DFT results

tetragonal CsBrF in I4/mmm
functional: DFT-r2SCAN
density: 4.16 g/cc
E_hull (compound itself excluded from the hull): -18 meV per atom
atomisation energy per atom: 2.93 eV/atom

monoclinic Cs2Br3Cl3 in P21/m
functional: r2SCAN+rVV10
density: 3.67 g/cc
E_hull (compound itself excluded from the hull): 6 meV per atom
atomisation energy per atom: 2.52 eV/atom

LiPd2Ga2 in P-3m1
functional: DFT-PBE
density: 7.32 g/cc
E_hull (compound itself excluded from the hull): 63 meV per atom
atomisation energy per atom: 3.41 eV/atom
DOS(EF): 0.43 per eV per atom

anti-Ruddlesden–Popper Ba4As2O
functional: r2SCAN+rVV10
density: 5.23 g/cc
E_hull (compound itself excluded from the hull): -26 meV per atom
atomisation energy per atom: 4.36 eV/atom

LiV2ReO9 in P2
functional: DFT-r2SCAN
density: 3.88 g/cc
E_hull (compound itself excluded from the hull): 104 meV per atom
atomisation energy per atom: 5.54 eV/atom

CoCuBe2 in P4/mmm
functional: DFT-r2SCAN
density: 6.49 g/cc
E_hull (compound itself excluded from the hull): -15 meV per atom
atomisation energy per atom: 4.26 eV/atom
DOS(EF): 0.19 per eV per atom

MoRh2Zn in P4/mmm
functional: DFT-r2SCAN
density: 10.94 g/cc
E_hull (compound itself excluded from the hull): -8 meV per atom
atomisation energy per atom: 4.84 eV/atom
DOS(EF): 0.55 per eV per atom

orthorhombic BeAg2SiO4 in C222
functional: DFT-r2SCAN
density: 5.60 g/cc
E_hull (compound itself excluded from the hull): 82 meV per atom
atomisation energy per atom: 5.06 eV/atom